{"formula": "HgZnTe2", "sg": "R3m", "xc": "RPBE", "atomic volume [Å³/atom]": 35.0}
{"formula": "Al₄AsP₃", "sg": "P-43m", "xc": "r2SCAN+D3(BJ)", "remark": "doubtful: it includes the strain energy of another functional's geometry", "mixing enthalpy with respect to F-43m AlAs and F-43m AlP [meV/atom]": 5.067}
{"formula": "CrMoO₁₂W₂", "sg": "Pmm2", "xc": "DFT-PBEsol", "mean Cr–neighbor distance (5 nearest neighbors) [angstrom]": 1.792}
{"formula": "CaGeSi", "sg": "R3m", "case": "(11-20) surface plane, 7.8 Å film", "xc": "PET-OMat-S (machine-learned potential)", "surface energy per unit area [J m-2]": 0.88}
{"formula": "AsIMg₂", "sg": "R3m", "case": "(11-20) surface plane, 6.6 Å film", "xc": "DFT-PBE", "remark": "doubtful: the cell's symmetry or starting geometry may have kept it from a lower structure", "electron affinity (EA) [eV]": 3.54}
{"formula": "PdTiMoS6", "sg": "Cm", "case": "Sb substituting for S (site 4 of 6), 1 in 18", "xc": "rev-vdW-DF2", "remark": "doubtful: it includes the strain energy of another functional's geometry", "substitution energy E_sub [eV]": 1.21}
{"formula": "InO₃Sc", "sg": "C2/m", "case": "(100) surface plane, 17.2 Å film", "xc": "DFT-PBEsol", "calculated bandgap [eV]": 2.08}
{"formula": "PbFCl-type BrCaF", "sg": "P4/nmm", "case": "neutral O at an interstitial site (Oᵢ), 24-atom cell, from the pure elements", "xc": "DFT (LDA)", "remark": "doubtful: it includes the strain energy of another functional's geometry", "formation energy E_f [eV]": -0.01}
{"formula": "GeS₂Sn", "sg": "Pmc2₁", "case": "two-dimensional (2D) nanosheet, 4 layers", "xc": "PBE0@PBE", "calculated minimum direct energy gap [eV]": 1.677}
{"formula": "N₈Si₃Sn₃", "sg": "Pm", "xc": "DFT-PBEsol", "electron effective mass [m0]": 0.29}
{"formula": "TaW₇", "sg": "P-4m2", "xc": "GFN1-xTB (tight binding)", "atomic volume [Å³/atom]": 17.3}
{"formula": "CoTi", "sg": "Pm-3m", "case": "(110) surface plane, 12.5 Å film", "xc": "DFT-PBEsol", "remark": "doubtful", "average DOS within approximately ±0.2 eV of the Fermi level [states/eV per atom]": 0.967, "spin polarization ratio near the Fermi energy [%]": 11.06, "largest single-site spin moment (m_max) [μB]": 0.463}
{"formula": "Ni₃Pd₂PtSi₃", "sg": "Amm2", "case": "(010) surface plane, 21.3 Å film", "xc": "DFT-r2SCAN", "average DOS within approximately ±0.2 eV of the Fermi level [states/eV per atom]": 0.271}
{"formula": "C₅HfMo₂Ta₂", "sg": "C2/m", "case": "neutral Ta vacancy (V_Ta), 30-atom cell, from the pure elements", "xc": "r2SCAN+SOC", "remark": "doubtful: it includes the strain energy of another functional's geometry", "formation energy E_f [eV]": 4.64}
{"formula": "manganese(II) sulfide", "sg": "R-3m", "xc": "DFT-PBEsol", "largest single-site spin moment (m_max) [μB]": 4.039, "measured": "MnS (α, Fm-3m): ordered moment = 5 μB (for Mn, low temperature, neutron diffraction)"}
{"formula": "CSi₃", "sg": "P3m1", "case": "(11-20) surface plane, 5.1 Å film", "xc": "DFT-r2SCAN", "average DOS within approximately ±0.2 eV of the Fermi level [states/eV per atom]": 0.449}
{"formula": "pyrite-type ZnSe2", "sg": "Pa-3", "case": "(110) surface, 4.4 Å film", "xc": "DFT-PBEsol", "surface energy per unit area [J m-2]": 0.35}
{"formula": "AlGa₅N₅P", "sg": "R3", "case": "neutral N vacancy (V_N) (site 3 of 3), 24-atom cell", "xc": "DFT-PBEsol", "avg. 1NN radial relaxation around the defect (+ outward, − inward) [angstrom]": -0.038, "maximum host-atom displacement Δr_max [angstrom]": 0.181}
{"formula": "2H-MoS2", "sg": "P63/mmc", "case": "neutral S vacancy, under +0.75% of biaxial strain in the (0001) plane, 24-atom cell", "xc": "PBE+D3(BJ)", "avg. 1NN radial relaxation around the defect (+ outward, − inward) [angstrom]": -0.024, "maximum host-atom displacement Δr_max [angstrom]": 0.038}
{"formula": "thallium vanadium sulfide", "sg": "I-43m", "case": "substitutional I impurity at the S site (I_S), 1 in 16", "xc": "DFT-PBEsol", "substitution energy E_sub [eV]": 0.69}
{"formula": "SnSiO4", "sg": "Pc", "xc": "DFT (LDA)", "cell length a [angstrom]": 5.457, "b-axis lattice constant [angstrom]": 8.016, "cell parameter along the c axis [angstrom]": 4.175}
{"formula": "AsIn₃P₂", "sg": "P3m1", "xc": "B3LYP", "calculated bandgap [eV]": 1.13}
{"formula": "W2GeSi3", "sg": "Amm2", "xc": "DFT-PBE", "atomic volume [Å³/atom]": 14.1}
{"formula": "MoSi₈W₃", "sg": "Pmmm", "case": "substitutional Ge impurity at the Si site (Ge_Si) (next to 5 Si and 5 W), 1 in 16", "xc": "DFT-r2SCAN", "average DOS within approximately ±0.4 eV of the Fermi level [states/eV per atom]": 0.111}